Calculated properties

DFT-PBEsol predicts that Ge4Ti2WZr (I-4m2) (remark: doubtful) has a phonon-induced electrical resistivity parallel to the basal plane at room temperature of 147.2 μΩ-cm, a ρ_c (phonon-limited, 300 K) of 215.8 μΩ-cm, a λ_ep of 1.292 and an electronic mean free path at room temperature of 1.418 nm. DFT-PBEsol gives BGaP2 (P3m1) (+3.6% biaxial strain in the (0001) plane) (remark: doubtful) a m_e* of 0.36 m_0. DFT-PBEsol gives CRh3Y (Pm-3m) a bulk modulus B_0 of 222 GPa. PET-OMAD-S (machine-learned potential) gives La4P3Sb (Pm-3m) an isotropic shear modulus μ (Hill approximation) of 17.33 GPa, a VRH Young's modulus of 48.32 GPa, a maximum zone-centre vibrational frequency of the computational cell of 166.6 cm^-1, an enthalpy of mixing ΔH_mix from the Fm-3m end members LaP and LaSb of 65.99 meV atom⁻¹, an isotropic Poisson ratio (VRH) of 0.394 and a speed of sound (longitudinal, polycrystalline) of 4.222 km s⁻¹.